Simulation summary

1. AlAs (F-43m), constant hydrostatic P = 4 GPa, tension ∥ [100], other σij relaxed, σ and ε referenced to the state under P alone: r2SCAN meta-GGA deformation enthalpy at 15% elongation 141.9 meV per atom, deformation enthalpy at 17.5% elongation 195.0 meV per atom, deformation enthalpy at 20% elongation 256.3 meV per atom, deformation enthalpy at 22.5% elongation 325.3 meV per atom, deformation enthalpy at 25% elongation 401.5 meV per atom
2. bare (101) surface of anatase TiO2, C atom (bonded to 3 H and N; one of 2 alike) of intact adsorbed HNMe2, surface coverage 0.86 nm⁻²: r2SCAN ΔSCF on r2SCAN+rVV10 geometries (remark: not checked against measurements) C 1s core-level shift (CLS) vs. C bonded to 3 H and N in gas-phase HNMe2 -0.03 eV, initial-state part of the C 1s shift (relative to C bonded to 3 H and N in gaseous HNMe2) 1.32 eV, final-state (screening) part of the C 1s shift (relative to C bonded to 3 H and N in gaseous HNMe2) -1.35 eV